## Ca7LaN3 [P3m1]
rev-vdW-DF2 results
mean atomic volume: 26 A^3/atom

## Be2PN3 [Cmc21]
DFT-r2SCAN results
total (electronic + ionic) dielectric constant: 9